Formula; Symmetry; System; Method; Remark; Result; expt.
W₃Ge₂Si₄; Fmm2; -; PET-OMat-S (machine-learned potential); -; lowest ω_opt(Γ) (< 0 if imaginary) 115.2 cm^-1; -
CdZn₂S₂Se; I4̄m2; (100) slab, 9.9 Å film; r2SCAN; -; "nearest-neighbor distance averaged over all atoms 2.365 angstrom; slab thickness between the outermost nuclei 8.359 angstrom; shortest nearest-neighbor distance 2.275 angstrom"; -
Ni₂AgSn; R3̄m; point defect Cu_Ag, under +1.6% of biaxial strain in the (111) plane, 25% Cu; rev-vdW-DF2; -; density of states N(E) averaged over approximately E_F ± 0.4 eV 0.626 states/eV per atom; -
LiI; Fm3̄m; (001) slab, 8.9 Å film; RPBE; -; E_vac − E_CBM 1.29 eV; LiI (Fm-3m): electron affinity = 1.4 eV
byströmite (MgSb₂O₆); -; point defect Sb_Mg (q = 0), 36-atom cell, from the pure elements; SevenNet-0 (machine-learned potential); -; formation energy E_f 5.71 eV; -
K₂CdZnBi₂; P6̄m2; (112̄0) slab, 4.8 Å film; PBE; -; E_vac − E_CBM 2.52 eV; -
ZrO₂; -; thin film exposing the (100) face, about 8 Å thick; RPBE; -; calculated direct band gap 3.722 eV; -
CuAgGa₂Se₄; I4̄; point defect Pd_Cu, 1 in 4; LDA; doubtful: it includes the strain energy of another functional's geometry; substitutional energy 0.83 eV; -
Pb5S3Se2; Immm; (010) surface, 12.2 Å film; PBE; -; E_vac − E_CBM 3.33 eV; -
tetragonal SiS₂; -; point defect V_S (q = 0), 24-atom cell; PBEsol+D3; -; "calculated widest gap in the density of states around E_F 2.629 eV; calculated electronic gap between occupied and empty levels 2.629 eV"; -
Pd₃BiSbSe₂; C2/m; -; PW91; doubtful: it includes the strain energy of another functional's geometry; E_mix (ref. Pd₃Bi₂Se₂ and Pd₃Sb₂Se₂, both C2/m) -15.11 meV/atom; -
tolbachite (CuCl₂); C2/m; 2D sheet, 1 layer; SevenNet-0+D3(BJ) (machine-learned potential); -; energy of cleavage 0.21 J/m²; -
TiAs; P6₃/mmc; point defect V_As (q = 0) (site 1 of 2), 32-atom cell; PBEsol; -; density of states N(E) averaged over approximately E_F ± 0.4 eV 0.645 states/eV per atom; -
SrCoNiAs₂; I4̄m2; (100) slab, 4.0 Å film; PBE; -; surface energy 0.74 J/m²; -
ordered WGe₀.₅Si₁.₅; Fdd2; point defect Ga_Si (next to 3 Ge, 2 Si and 5 W), 1 in 12; LDA; -; density of states N(E) averaged over approximately E_F ± 0.4 eV 0.193 states/eV per atom; -
TiAu; -; thin film exposing the (110) face, about 7 Å thick; PBE; -; "density of states N(E) averaged over approximately E_F ± 0.2 eV 1.010 states/eV per atom; spin polarization ratio near the Fermi energy 30.67 %; maximum local spin moment 0.747 Bohr magnetons"; -
NaBaP; P6̄2m; -; B3LYP; -; calculated direct band gap 2.053 eV; -
TiSnSe₄; Imma; -; PBE; -; volume per atom 25.9 Å^3/atom; -
In₂GaAl₃P₆; P31m; -; MACE-MPA-0 (machine-learned potential); -; enthalpy of formation -0.44 eV per atom; -
ScGa₂AlN₄; P4̄2m; point defect Pb_Ga, 1 in 8; SCAN; -; "calculated widest gap in the density of states around E_F 1.478 eV; calculated electronic gap between occupied and empty levels 0.000 eV"; -
CoPtNi; P3m1; point defect Ni_Co (q = 0), 27-atom cell; PBE; -; "density of states N(E) averaged over approximately E_F ± 0.4 eV 1.222 states/eV per atom; spin polarization ratio near the Fermi energy -66.49 %; total magnetization of the cell 23.86 Bohr magnetons; maximum local spin moment 1.904 Bohr magnetons"; -
ordered Mg₀.₅Cd₀.₅S; P3m1; point defect P_S (next to 3 Cd and 1 Mg), 1 in 18; r2SCAN0; -; "calculated widest gap in the density of states around E_F 1.815 eV; calculated electronic gap between occupied and empty levels 1.713 eV; total magnetization of the cell 1 Bohr magnetons; maximum local spin moment 0.284 Bohr magnetons"; -
InGaAl₂N₄; P4̄2m; -; PBE; -; "a 4.598 angstrom; cell length c 4.593 angstrom"; -
B1 ZrN; -; -; PBEsol; -; "density of states N(E) averaged over approximately E_F ± 0.2 eV 0.323 states/eV per atom; ⟨v_F⟩ 10.44 10⁵ m/s"; -